First-principles data

According to rVV10, neutral Te on the Ti site (next to 6 Se) in ordered Zr0.5Ti0.5Se1.5Te0.5 (space group Pm, no. 6) (24-atom simulation cell) has a density of states within about 0.4 eV of the Fermi energy of 0.311 states/eV per atom. At the DFT (r2SCAN) level, ZrCoZn4 (space group Pmma) shows a density of states within about 0.4 eV of the Fermi energy of 0.466 states/eV per atom. According to hybrid DFT (HSE06), Si substituting for Pd in PdTe2 (space group P-3m1, no. 164) (site fraction 1/9) has a density of states within about 0.4 eV of the Fermi energy of 0.340 states/eV per atom. According to DFT (r2SCAN), the neutral Cu vacancy (site 3 of 5) in Cu5Pt (space group Cm, no. 8) (36-atom simulation cell) has a density of states within about 0.4 eV of the Fermi energy of 0.369 states/eV per atom.